Simulation summary

r2SCAN meta-GGA run on IrAl in Pm-3m, interstitial chlorine (Cl_i) diffusion, highest-energy TS for 3D migration, Cl coordination: 4 Al + 2 Ir (remark: the real crystal is probably full of vacancies, unlike this ideal one) finished: Cl Bader charge = -1.05 e, Cl Bader volume = 14.0 Å^3
r²SCAN on r²SCAN+rVV10 geometries run on clean RuAl(110) slab, Cl atom (bonded to Al and 2 Ru of the surface) of reacted MoCl5 (split into Cl4Mo (on Al and Ru) and Cl (on Al and Ru)), surface coverage 1.00 nm⁻² (remark: other products may be lower) finished: ground-state q_Bader(Cl) = -0.64 e, Bader charge of Cl with the core hole (hole charge included) = -0.12 e, change in adsorbate Bader electron population from the ground state to the core-hole state (overestimates electron transfer) = 0.56
r²SCAN on r²SCAN+rVV10 geometries run on bare Ir(111), Cl atom (bonded to 3 Ir of the surface) of reacted InCl3 (split into Cl2In (on Ir) and Cl (on Ir)), coverage 0.98 per nm² (remark: other products may be lower) finished: ground-state q_Bader(Cl) = -0.35 e, Bader charge of Cl with the core hole (hole charge included) = 0.02 e, change in adsorbate Bader electron population from the ground state to the core-hole state (overestimates electron transfer) = 0.67
r²SCAN on r²SCAN+rVV10 geometries run on α-cristobalite SiO2(101) with 4.9 single silanols per nm², Cl atom (in Cl3HfMgO; bonded to Hf) of the adsorbed product of the step Mg-O-H* + HfCl4 → Mg-O-HfCl3* + HCl (earlier: MgCp2 binds at O-H and loses Cp as CpH, then H2O replaces the grafted group's Cp with OH, releasing CpH), coverage 0.61 per nm² (remark: the product may have lower forms) finished: ground-state q_Bader(Cl) = -0.63 e, Bader charge of Cl with the core hole (hole charge included) = 0.11 e, change in adsorbate Bader electron population from the ground state to the core-hole state (overestimates electron transfer) = 0.05